DFT results

Formula	Space group	Method	Remark	Result
Ti₆Cd₂C	Fm3̄m, #225	r²SCAN	-	density of states N(E) averaged over approximately EF ± 0.2 eV 1.046 states/eV per atom; spin polarization near the Fermi level 33.16 %; max. atomic spin moment ms 0.420 μ_B
In₂Au₄SbAs	I4/mmm, #139	HSE06	doubtful	density of states N(E) averaged over approximately EF ± 0.2 eV 0.305 states/eV per atom